First-principles data

hexagonal WC (space group P-6m2) by rev-vdW-DF2 => nearest-neighbour C-C distance 2.843 angstrom, closest C-W contact 2.203 angstrom, nearest-neighbour W-W distance 2.843 angstrom
Σ21 (4-21)[11-2] symmetric tilt grain boundary in rock-salt TiC by r²SCAN => minimum C–C separation 1.38 angstrom, smallest distance between an carbon atom and any titanium atom 1.96 angstrom, minimum Ti–Ti separation 2.69 angstrom